Calculated properties

According to HSE06, the Vac_Zn⁰ defect in LiZn2GaO4 (space group I-42m, tetragonal) (32-atom cell, chemical potentials of the pure elements) (remark: doubtful: it includes the strain energy of another functional's geometry) has a formation energy of 6.66 eV.
At the r²SCAN+rVV10 level, the Cu_Ir⁰ defect (next to 8 Al, 3 Cu and 3 Ir) in IrNi2CuAl4 (space group Pmm2, orthorhombic) (32-atom cell, chemical potentials of the pure elements) shows a formation energy of 1.44 eV.
According to r2SCAN, the Zn_i⁰ defect in LaZnF5 (space group C2/c, monoclinic) (28-atom cell, chemical potentials of the pure elements) has a formation energy of 1.83 eV.
According to HSE06, the Vac_Ga⁰ defect in Ti5InGa2 (space group I4/mcm, tetragonal) (32-atom cell, chemical potentials of the pure elements) (remark: doubtful: it includes the strain energy of another functional's geometry) has a formation energy of 2.15 eV.